[r²SCAN+rVV10] O2 adsorbed on amorphous Al2O3 with 7.2 F per nm², coverage 0.90 per nm², intact (remark: one small patch, and a learned potential made the glass; the surface is metastable, as it has a lower form): length of the shortest adsorbate-to-surface O-Al bond = 2.35 angstrom, maximum change in O–O bond length upon adsorption = 0.000 angstrom
[rev-vdW-DF2] OH on Al/Ni-terminated NiAl(110) in the presence of preadsorbed oxygen (10.7 × 10¹⁴ atoms/cm²), slab cell with a surface area of 0.94 nm² (remark: the surface itself rearranges; an adsorbed state may be short-lived): d(O_ads–Al_surf), shortest = 1.91 angstrom, d_O–H of the adsorbed species = 0.97 angstrom